Ge(001)–Al2O3 interface, O atom (bonded to 2 Al at 1.82 to 1.88 Å and 1 Ge at 1.86 Å; 2.0 Å from the defect's centre; 1.7 Å into the amorphous Al2O3 from the interface) at a Ge dangling bond (backed by three Ge) with added F (charge 0; 0.1 Å into the amorphous Al2O3 from the interface) in a stack by r2SCAN ΔSCF on HSE06 geometries (remark: atoms' shifts narrowly missed their lab check; one small model of the interface; includes a wider rearrangement of the stack) => O 1s binding energy shift relative to the average inside the defect-free amorphous Al2O3 -0.19 eV
one oxygen atom introduced into the amorphous Ta36Si14N50 structure, in one cell, at the most stable site, with nearby atoms Si 1.66, Ta 2.09, Ta 2.40 Å away by DFT (r2SCAN) (remark: a most stable site has a host atom moved to another place, and a lower one may have been missed; a learned potential made the glass) => partial charge on oxygen from Bader analysis -1.48 e, approximate V̄_O per atom 12.7 Å³, displacement of the most displaced host atom (N) 2.62 Å
monoclinic ZrO2 (P21/c), Pd on Zr's site, net spin 1 μB at charge -1 and 0 μB at charge -2, in a metastable form at charge -2 by HISS (remark: a lower electronic state was found) => configuration-coordinate difference ΔQ between the q = -1 and q = -2 equilibrium geometries 2.13 amu^½ Å, largest atom displacement on changing charge state, -1/-2 0.27 Å
Ge (Fd-3m) with S on 3.12% of the Ge sites (1.4×10²¹ cm⁻³), periodic array of neutral dopants, at the undoped r2SCAN lattice, no spin-orbit coupling, conduction band edge taken at L by HSE06 on r2SCAN geometries (remark: not checked against measurements; its carriers are neither clearly free nor bound) => calculated in-gap impurity band centroid above the valence band edge 0.79 eV, calculated energy of the in-gap impurity band bottom with respect to the valence band edge 0.04 eV, calculated upper edge of the in-gap impurity band relative to the VBM 1.07 eV, occupied fraction of the impurity-derived gap states 100 %, projection of the in-gap impurity band onto the S atom 11 %, in-gap IB weight on the NN atoms of S 38 %
OSG network (SiCOH) of composition Si30C10O55H30 with a third as many CH3 groups as silicon atoms, one HCl molecule, diffusion bottleneck in a single cell, its center 1.07 Å from the closest atom of the guest-free glass, closest contact d(H–O) = 1.76 Å by r2SCAN+rVV10 (remark: not checked against measurements; the glass is a bond-switching model; one of the path's saddles is unconfirmed, so the barrier may be too low; the top is approximate, as no saddle converged) => ETS − E_gas for permeation (TS: highest point of the easiest path through the glass, gas: free-gas reference state) 0.25 eV, diffusion activation energy ED (maximum along the most favourable pathway through the glass, measured from the most stable site) 0.69 eV, ΔZPE (permeation barrier) 0.06 eV
aqueous oxidation of the Si-Sb bond of SiH2(OH)-SbH2 (a cluster model of antimony-doped silicon) by H2O2 with HF, explicit solvation +3 H2O, 1 M etchant, components pre-bound, alternative to the lowest path located, stepwise oxidation by ωB97M-V/C-PCM//B3LYP-D4 (remark: this method missed its lab check) => Gibbs energy of activation at 25 °C taken as the largest increase from the reactants or any preceding minimum 98.9 kJ/mol
amorphous InGaZnO4 with an amorphous Al2O3 overlayer, O atom (bonded to 1 H at 0.96 Å, 1 Zn at 2.20 Å and 1 In at 2.21 Å; bonded to the added H; 4.7 Å into the amorphous InGaZnO4 from the interface) at a Ga vacancy with added 2 H (charge -1; 2.3 Å into the amorphous InGaZnO4 from the interface) in a stack by r2SCAN ΔSCF on HSE06 geometries (remark: atoms' shifts narrowly missed their lab check; one small model of the interface; includes a wider rearrangement of the stack; an unsure alignment; the passivant doesn't stay bonded at the defect) => defect-induced shift in the O 1s binding energy of the same atom 1.74 eV
excess Zr atom in non-crystalline HfO2, charge state q = +4, electron chemical potential at midgap, average over the cells' most stable sites by DD-PBE0 on r2SCAN geometries (remark: not checked against measurements; a learned potential made the glass) => dissolution energy with respect to a free Zr atom -10.22 eV
a-In-Ga-O (cation ratio In:Ga = 1:5), H atom (neighbours Ga at 1.58 Å (which has 4 O); nearest O at 2.60 and 2.62 Å) at an O vacancy with one H 2.1 Å away (charge 0; as H on metal; the missing O was bonded to 3 Ga; the metals nearest to the vacant site are Ga at 1.7 Å, Ga at 2.2 Å, Ga at 2.4 Å, Ga at 3.2 Å and Ga at 3.4 Å) by DFT (r2SCAN) (remark: a learned potential made the glass; this form is never the stable one in HSE06) => spin-up minus spin-down s-electron count in the atomic PAW sphere 0.010 electrons
amorphous-phase In2O3, O atom (bonded to 4 In; 3.26 Å from the defect) at interstitial H (charge -1; as a hydroxyl; nearest metals In at 2.7 Å, In at 2.8 Å, In at 2.9 Å, In at 3.2 Å and In at 3.7 Å) by DFT (r2SCAN) (remark: such values missed their lab check; a learned potential made the glass; metals trap two of the electrons, and in HSE06 such forms are almost never as stable as charge +1) => ¹⁷O QCC (C_Q) -3.89 MHz, EFG tensor asymmetry 0.23
Si (Fd-3m, no. 227), Ge_Si at a 60-degree perfect dislocation, Burgers vector 1/2⟨110⟩, line along ⟨110⟩, glide plane (111), core structure: glide set, with a 5/7 ring and its core atoms paired along the line, one defect per 15.4 Å of line by DFT (r2SCAN) => nearest-neighbor distance of Ge in bulk, q = 0 2.39 Å, Löwdin charge of Ge in the bulk, charge state 0 -0.08 e, relaxation volume Ω_rel in the bulk for charge state 0 2.2 Å³
cassiterite (SnO2), point defect Ca_Sn, charge 0, spin 1, about C2v symmetry, nucleus: O with 2 Sn at 2.13 to 2.14 Å and 1 Ca at 2.38 Å, with the most spin, mean of 2 alike by r2SCAN on HSE06 geometries => ¹⁷O quadrupole coupling constant -11.8 MHz, local spin population from Voronoi analysis 0.783 electrons